{"compound": "In4P3Bi", "space_group": "P-43m", "method": "PBEsol", "volume [Å³ per atom]": 28.2}